Simulation summary

Formula & Theory & Remark & Result \\
\hline
amorphous phase of Ga$_2$O$_3$ & r²SCAN+rVV10 & a learned potential made the glass & theoretical E$_{gap}$ with localized tail states counted 2.55 eV \\
non-crystalline In-Mg-Zn oxide with In, Mg and Zn in a 3:1:2 molar ratio & TASK & a learned potential made the glass; this method's gaps are too narrow, to judge by measurements; larger cells give narrower gaps & theoretical band gap with tail states 1.97 eV \\